Calculated properties

[r2SCAN] substitutional lanthanum on an titanium site in a-Ru50Ti50, arithmetic mean over sites (remark: a learned potential made the glass): Bader charge on the La atom = 0.78 e, La Bader volume = 19.0 Å3, La magnetic moment = 0 Bohr magnetons, d_min(La–X), X = any neighbouring atom = 2.55 Å
[rev-vdW-DF2] SiH3CH3 adsorbed on Si-terminated TaSi2(10-12) precovered with 3.9 N(CH3)2 per nm², 1.53 nm² cell (remark: this method missed its lab check on clean surfaces; an adsorbed state may be short-lived): adsorption energy ΔE_ads (exothermic negative) = -0.28 eV
[r2SCAN] interstitially incorporated Ge in amorphous AlN, +4 charge state, Fermi level at the middle of the gap, averaged over supercells using the most stable site in each (remark: not checked against measurements; a learned potential made the glass): formation energy in the Ge-rich limit (bulk Ge reference) = 5.22 eV, E_sol (ref. free Ge atom) = 1.35 eV
[r²SCAN with HSE06 band edges] Zn4SeS3 (P-43m, #215), As replacing S, ordered structure, atoms exchanged with the bulk elements (remark: not checked against measurements): formation energy for E_F in the middle of the band gap = 2.21 eV, most stable charge state with the Fermi level at midgap = -1 e
[r2SCAN] rutile GeO2 (P42/mnm), N on O's site next to a vacancy of O, charge +4, C1 but nearly Cs symmetry, local vibrational mode: the highest of 2, mainly a stretch of O-N: mode kinetic energy fraction on the defect N = 0.52, squared amplitude of the normalised mass-weighted eigenvector on one O atom at a distance of 1.31 Å from the defect N = 0.48, tilt of the defect N atom's oscillation direction away from the c-axis = 71 deg
[RPBE ΔSCF on r²SCAN+rVV10 geometries] Ir(111)-(2×2)-O (θ = 1/4, fcc sites), C atom (in C3CoNO4; bonded to O, and to O and Ir of the surface) of reacted Co(CO)3(NO) (split into C2CoNO3 (on Ir) and CO (on Ir and O)), adsorbed at an areal density of 0.98/nm² (remark: its lab check passed, but had no case like this; other products may be lower): binding energy of the C 1s photoemission line (zero at the Fermi level, calibrated using one measured line) = 286.44 eV
[RPBE on r²SCAN+rVV10 geometries] orthorhombic (Pca2_1) HfO2(111) ferroelectric capacitor with Ru(0001) electrodes at zero bias, 6 cation planes thick, hcp Ru strained to fit the film, abrupt single-domain model, polarization counted from cubic fluorite, with 1/2 O removed and 1/2 N added for each outermost cation at its top interface, polarized toward the top interface (remark: not checked against measurements; includes any change in the interface's reconstruction): energy change from the stoichiometric interface (relative to O2 and N2 at 0 K, uncorrected) = 2.00 eV per O replaced
[r2SCAN] amorphous InZnO_x (In/Zn = 1/2), Zn atom (bonded to 4 O; 3.05 Å from the defect) at interstitial H (charge +1; as a hydroxyl; nearest metals Zn at 2.3 Å, Zn at 2.4 Å, Zn at 2.6 Å, Zn at 2.6 Å and Zn at 2.6 Å) (remark: such values missed their lab check; a learned potential made the glass): ⁶⁷Zn NQCC (C_Q) = 28.1 MHz, EFG asymmetry parameter η = 0.27
[HSE06] 4H-SiC, P–Be defect pair (P_C–Be_Si), 4H polytype, charge 0, spin 1/2, on the hexagonal site of Si and the quasi-cubic site of C, about C1 symmetry, nucleus: Be with 3 C at 1.81 to 1.85 Å and 1 P at 2.12 Å, part of the defect, 2.12 Å from the atom with the most spin: ⁹Be hyperfine tensor principal value of least absolute size = -4.32 MHz, intermediate-magnitude principal ⁹Be hyperfine value = -5.10 MHz, ⁹Be hyperfine tensor principal value of greatest absolute size = -7.79 MHz
[r2SCAN] amorphous GaZnO_x (Ga/Zn = 1/5), Zn atom (bonded to 4 O; 3.33 Å from the defect) at an O vacancy holding one H (charge -1; as H on metal; the missing O was bonded to 1 Ga and 3 Zn; nearest metals Zn at 1.6 Å, Zn at 2.2 Å, Zn at 2.2 Å, Ga at 2.3 Å and Zn at 3.3 Å) (remark: such values missed their lab check; a learned potential made the glass; it may ionize in a larger cell; metals trap two of the electrons, and in HSE06 such forms are almost never as stable as charge +1): ⁶⁷Zn NQCC (C_Q) = 25.8 MHz, EFG asymmetry parameter η = 0.61
[one-shot HSE06 on r²SCAN+rVV10 orbitals and geometries] a free-standing (-101) film of 8 cation layers cut from monoclinic (P21/c) ZrO2, with 4 H2O taken up on each face per 35 Å² cell (remark: not checked against measurements; some molecules are loosely bound and turn easily; sensitive to the arrangement of H; the k-mesh can miss a band edge): χ (bulk CBM, two-surface average) = 2.42 eV
[B3LYP-D4/C-PCM with no outer waters] aqueous species Zr(C3H2O4)2(OH)(H2O)2⁻, pentagonal bipyramidal, singlet, ligand bound by 4 carboxyl O; ligand, in any protonation state: malonate: max. harmonic vib. freq. = 3857 cm-1